{"compound": "NiRuMoW", "space_group": "P-1, triclinic", "method": "DFT (r2SCAN)", "density of states within about 0.4 eV of the Fermi level [states/eV per atom]": 0.596}
{"compound": "Al3Co4Ge", "space_group": "P4/mmm, tetragonal", "system": "-1% biaxial strain in the (001) plane", "method": "PBEsol+SOC", "net magnetic moment [μB per atom]": 0.15}
{"compound": "Cd3BeS4", "space_group": "I-42m, tetragonal", "method": "hybrid DFT (HSE06)", "calculated band gap [eV]": 2.72}
{"compound": "Bi2LaO4Br", "space_group": "P4/mmm, tetragonal", "system": "+0.8% uniaxial strain along [100]", "method": "PET-OMAD-S (machine-learned potential)", "energy relative to the unstrained cell [meV/atom]": 0.626, "uniaxial stress, positive in tension [GPa]": 1.321}